Simulation summary

[ab initio molecular dynamics (r2SCAN, at a learned potential's melting point)] Y4AuGa12 (Im-3m): solid-phase volume V_s at the calculated T_m (AIMD) = 20.04 Å³/atom